Simulation summary

Calculations on a V_O+2H complex in a-GaZnO (Ga:Zn = 1:5) (mean over sites) with DD-PBE0 + transition-state theory with r2SCAN prefactors (remark: a learned potential made the glass; not checked against measurements) yield a log10 of the lowest-barrier hop's rate per second (charge 0, from two H on metals to H2, at 100 °C) of -11.8, a log10 of the lowest-barrier hop's rate per second (charge 0, from two H on metals to H2, at 250 °C) of -4.5 and a log10 of the lowest-barrier hop's rate per second (charge 0, from two H on metals to H2, at 400 °C) of -0.4. Calculations on amorphous indium gallium zinc oxide (In:Ga:Zn = 3:1:1 in atomic ratio) with interstitial hydrogen (mean over sites) with HSE06 (relaxed in HSE06) + transition-state theory with r2SCAN prefactors (remark: a learned potential made the glass; not checked against measurements; only 6 of 32 sites gave a value; a larger cell would probably lower r2SCAN's barrier at most sites) yield a log10 of the lowest-barrier hop's rate per second (charge -1, from H on metal to a hydroxyl, at 100 °C) of 4.0, a log10 of the lowest-barrier hop's rate per second (charge -1, from H on metal to a hydroxyl, at 250 °C) of 6.6 and a log10 of the lowest-barrier hop's rate per second (charge -1, from H on metal to a hydroxyl, at 400 °C) of 8.1. With DD-PBE0 + transition-state theory with r2SCAN prefactors, we obtain for molecular H2 trapped interstitially in an amorphous In/Ga/Zn oxide, In:Ga:Zn = 2:1:3 (mean over sites beside voids) (remark: a learned potential made the glass; not checked against measurements) a log10 of the lowest-barrier hop's rate per second (charge 0, H2 moves to another place, at 100 °C) of -1.7, a log10 of the lowest-barrier hop's rate per second (charge 0, H2 moves to another place, at 250 °C) of 2.3 and a log10 of the lowest-barrier hop's rate per second (charge 0, H2 moves to another place, at 400 °C) of 4.6. With HSE06 + transition-state theory with r2SCAN prefactors, we obtain for a V_O+2H complex in a-GaZnO (Ga:Zn = 1:2) (mean over sites) (remark: a learned potential made the glass; not checked against measurements) a log10 of the lowest-barrier hop's rate per second (charge 0, from two H on metals to one H on metal and a hydroxyl, at 100 °C) of -6.2, a log10 of the lowest-barrier hop's rate per second (charge 0, from two H on metals to one H on metal and a hydroxyl, at 250 °C) of -0.8 and a log10 of the lowest-barrier hop's rate per second (charge 0, from two H on metals to one H on metal and a hydroxyl, at 400 °C) of 2.3. Calculations on an O vacancy holding one H in amorphous InGaZnO4 of low density (4.75 g/cm³) (mean over sites) with HSE06 (relaxed in HSE06) + transition-state theory with r2SCAN prefactors (remark: a learned potential made the glass; not checked against measurements) yield a log10 of the lowest-barrier hop's rate per second (charge +1, from H on metal to a hydroxyl, at 100 °C) of -1.9, a log10 of the lowest-barrier hop's rate per second (charge +1, from H on metal to a hydroxyl, at 250 °C) of 2.5 and a log10 of the lowest-barrier hop's rate per second (charge +1, from H on metal to a hydroxyl, at 400 °C) of 4.9. With HSE06 (relaxed in HSE06) + transition-state theory with r2SCAN prefactors, we obtain for a V_O+2H complex in a-InZnO (In:Zn = 2:1) (mean over sites) (remark: a learned potential made the glass; not checked against measurements; in r2SCAN it would probably ionise first at some sites) a log10 of the lowest-barrier hop's rate per second (charge 0, H moves among the metals, at 100 °C) of 1.0, a log10 of the lowest-barrier hop's rate per second (charge 0, H moves among the metals, at 250 °C) of 4.4 and a log10 of the lowest-barrier hop's rate per second (charge 0, H moves among the metals, at 400 °C) of 6.4. With DD-PBE0 + transition-state theory with r2SCAN prefactors, we obtain for amorphous indium gallium zinc oxide (In:Ga:Zn = 1:2:1 in atomic ratio) with interstitial hydrogen (mean over sites) (remark: a learned potential made the glass; not checked against measurements) a log10 of the lowest-barrier hop's rate per second (charge +1, the proton moves to another O, at 100 °C) of 3.2, a log10 of the lowest-barrier hop's rate per second (charge +1, the proton moves to another O, at 250 °C) of 6.0 and a log10 of the lowest-barrier hop's rate per second (charge +1, the proton moves to another O, at 400 °C) of 7.4. With r2SCAN + transition-state theory, we obtain for V_O in a-In-Ga-Zn-O (In:Ga:Zn = 1:1:2) (mean over sites) (remark: a learned potential made the glass; not checked against measurements) a log10 of the lowest-barrier hop's rate per second (charge +2, the vacancy moves, at 100 °C) of 4.1, a log10 of the lowest-barrier hop's rate per second (charge +2, the vacancy moves, at 250 °C) of 6.7 and a log10 of the lowest-barrier hop's rate per second (charge +2, the vacancy moves, at 400 °C) of 8.1. Calculations on an O vacancy in amorphous In-Ga-Zn oxide (In:Ga:Zn = 3:2:1) (mean over sites) with DD-PBE0 + transition-state theory with r2SCAN prefactors (remark: a learned potential made the glass; not checked against measurements) yield a log10 of the lowest-barrier hop's rate per second (charge +2, the vacancy moves, at 100 °C) of 4.3, a log10 of the lowest-barrier hop's rate per second (charge +2, the vacancy moves, at 250 °C) of 6.7 and a log10 of the lowest-barrier hop's rate per second (charge +2, the vacancy moves, at 400 °C) of 8.1. With DD-PBE0 + transition-state theory with r2SCAN prefactors, we obtain for interstitial molecular H2 in amorphous indium gallium oxide (In:Ga = 1:5) (mean over sites beside voids) (remark: a learned potential made the glass; not checked against measurements) a log10 of the lowest-barrier hop's rate per second (charge 0, from H2 to one H on metal and a hydroxyl, at 100 °C) of 1.3, a log10 of the lowest-barrier hop's rate per second (charge 0, from H2 to one H on metal and a hydroxyl, at 250 °C) of 4.4 and a log10 of the lowest-barrier hop's rate per second (charge 0, from H2 to one H on metal and a hydroxyl, at 400 °C) of 6.1. With HSE06 + transition-state theory with r2SCAN prefactors, we obtain for interstitial H in amorphous In-Zn-O with an In/Zn atomic ratio of 1/5 (mean over sites) (remark: a learned potential made the glass; not checked against measurements; only 9 of 24 sites gave a value; a larger cell would probably lower r2SCAN's barrier at most sites) a log10 of the lowest-barrier hop's rate per second (charge -1, from H on metal to a hydroxyl, at 100 °C) of -0.8, a log10 of the lowest-barrier hop's rate per second (charge -1, from H on metal to a hydroxyl, at 250 °C) of 3.1 and a log10 of the lowest-barrier hop's rate per second (charge -1, from H on metal to a hydroxyl, at 400 °C) of 5.4.